crystal & space group & theory & result \\
\hline
Y5Ga2Bi & I4/mcm & r2SCAN & distance between the nearest yttrium and gallium atoms 2.93 angstrom; distance between the nearest yttrium and bismuth atoms 3.30 angstrom \\
Y3Rh4In & R-3m & r2SCAN & ħω_p 3.69 eV; v$_F$,rms 5.10 ×10⁵ m/s; resistivity–mean free path product (ρλ) 20.3 ×10⁻¹⁶ Ω m² \\